First-principles data

When the reaction Ti(N(CH3)2)2Cl2* + SiH3* → Ti(N(CH3)2)2Cl* + SiH3Cl* on Si-terminated C54-TiSi2(111) is calculated with rev-vdW-DF2, the TS Ti···Cl distance (bond cleavage) is 3.46 angstrom, the Cl-Si bond length in the transition state (forming bond) is 2.25 angstrom, the TS imaginary mode frequency with a frozen slab (absolute value) is 64 cm-1, the net Bader charge on the adsorbate in the activated complex is -1.28 e and the ΔZPE‡ (forward) is -0.06 eV.
We ran rev-vdW-DF2 on the reaction Al(CH3CH(CH2)CH3)2* + TiCl4* → Al(CH3CH(CH2)CH3)2Cl* + TiCl3* on Al-terminated γ-TiAl(110) (remark: the program warned about an electronic state) and found that its TS Ti···Cl distance (bond cleavage) is 4.09 angstrom, its Al-Cl bond length in the transition state (forming bond) is 3.45 angstrom, its TS imaginary mode frequency with a frozen slab (absolute value) is 36 cm-1, its net Bader charge on the adsorbate in the activated complex is -2.50 e and its ΔZPE‡ (forward) is -0.01 eV.
When Ti(NH$_3$)Cl$_4$* → Ti(NH$_3$)Cl$_3$* + Cl* on N/Ti-terminated TiN(100) is calculated with rev-vdW-DF2, the TS Ti···Cl distance (bond cleavage) is 3.67 angstrom, the TS imaginary mode frequency with a frozen slab (absolute value) is 63 cm-1, the net Bader charge on the adsorbate in the activated complex is -0.95 e and the ΔZPE‡ (forward) is -0.02 eV.
When the reaction TiCl* → Ti* + Cl* on Al-terminated Al3Ti(110) is calculated with rev-vdW-DF2, the TS Ti···Cl distance (bond cleavage) is 3.93 angstrom, the TS imaginary mode frequency with a frozen slab (absolute value) is 30 cm-1, the net Bader charge on the adsorbate in the activated complex is -0.27 e and the ΔZPE‡ (forward) is -0.01 eV.